Crystal & Symmetry & Case & Functional & Result \\
\hline
rhombohedral Ga$_{3}$Al$_{2}$P$_{4}$Sb & R3m & under biaxial strain of -2.25% in the (11$\bar{2}$0) plane & PBEsol & energy relative to the unstrained cell 10.34 meV/atom; mean in-plane stress, positive in tension -3.453 GPa \\
monoclinic Cd$_{2}$Sn$_{2}$PSb$_{3}$ & C2 & under biaxial strain of -2.4% in the (001) plane & SOGGA & energy relative to the unstrained cell 8.478 meV/atom; mean in-plane stress, positive in tension -1.746 GPa \\
monoclinic Al$_{6}$AsP$_{5}$ & Cm & uniaxial [001] strain of -2% & GFN1-xTB (tight binding) & energy relative to the unstrained cell 2.643 meV/atom; uniaxial stress, positive in tension -1.960 GPa \\
kesterite copper zinc tin selenide & - & uniaxial [100] strain of -3% & PBEsol & energy relative to the unstrained cell 2.672 meV/atom; uniaxial stress, positive in tension -1.201 GPa \\